First-principles data

We ran r2SCAN-D4//ωB97X-D3(BJ) on the gas-phase protolysis TaH3Cp2 + HCl → TaH2Cp2Cl + H2 (remark: the same calculation in ωB97M-V missed its lab check on transition metals' reaction enthalpies) and found that its enthalpy change of the reaction at 298 K is -77.3 kJ/mol.